DFT results

## PtCoFe2 in Pmm2, +0.8% biaxial strain parallel to (001)
PBE+rVV10L results
magnetic moment: 1.95 μ_B/atom

## CaCu5-type Co5La in P6/mmm, +2% biaxial strain parallel to (0001)
vdW-DF2 results
magnetic moment: 1.15 μ_B/atom
experiment: unstrained Co5La (CaCu5 type, P6/mmm): saturation moment per atom = 1.18 μB (4.2 K)

## CoFe6 in C2/m, uniaxial strain ε = -0.5% along [001]
GGA-PBE results
magnetic moment: 2.31 μ_B/atom

## SnVGe2 in P-4m2
DFT-LDA results
magnetic moment: 0.19 μ_B/atom

## PdCoFeMn in Amm2, +1.5% biaxial strain parallel to (001)
GGA-PBE results
magnetic moment: 2.18 μ_B/atom

## WC-type VC
GGA-PBE results
magnetic moment: 0.35 μ_B/atom

## MnVN in I4_1md, +4.5% strain along [100], no Poisson relaxation
GGA-PBE results
remark: doubtful
magnetic moment: 0.35 μ_B/atom

## L12 Ni3Mn
DFT-LDA results
magnetic moment: 1.00 μ_B/atom
experiment: saturation moment per atom = 1.015 μB (ordered, annealed 3 weeks at 470 C, extrapolated to infinite field and 0 K, specific magnetization)

## NiPtFe in P3m1, -1.5% (0001) biaxial strain, out-of-plane dimension fixed
GGA-PBE results
magnetic moment: 1.22 μ_B/atom

## CsCl-type TiCo
WC+SOC results
magnetic moment: 0.37 μ_B/atom

## La8MnGa3 in P63mc
GGA-PBE results
magnetic moment: 0.00 μ_B/atom

## GaCo3Fe2 in P4/mmm, +3% biaxial strain parallel to (100)
GGA-PBEsol results
magnetic moment: 1.60 μ_B/atom

## Ni4V4Si7 in I4/mmm
GGA-PBE results
magnetic moment: 0.04 μ_B/atom

## RuPbO3Se in Amm2, cell parameters taken from PbRuO3S
GGA-PBEsol results
magnetic moment: 0.17 μ_B/atom

## LaScNiO4 in I4mm, at 2 GPa
GGA-PBEsol results
magnetic moment: 0.06 μ_B/atom

## NiCoFe2B4 in Pm, +5.4% [001]/[010] shear strain
GGA-PBEsol results
magnetic moment: 0.14 μ_B/atom

## MnTe2 in Pa-3
HSE results
magnetic moment: 1.18 μ_B/atom

## VLuSi2 in Cmmm
GGA-PBE results
magnetic moment: 0.07 μ_B/atom

## Pt3Fe3TaSc in P-4m2, +2% biaxial strain parallel to (001)
DFT-LDA results
magnetic moment: 0.71 μ_B/atom

## HgCrSbO4 in Pnma
PBE+U results
magnetic moment: 0.00 μ_B/atom

## SnVTe4 in P2/m
DFT-LDA results
magnetic moment: 0.00 μ_B/atom

## CoZrH3 in Cmcm, +1.5% biaxial strain parallel to (001)
GGA-PBE results
magnetic moment: 0.14 μ_B/atom

## ScNiF5 in Cmcm
PBE+U results
magnetic moment: 0.00 μ_B/atom

## SnMn2Si in P-6m2
revTPSS results
magnetic moment: 1.00 μ_B/atom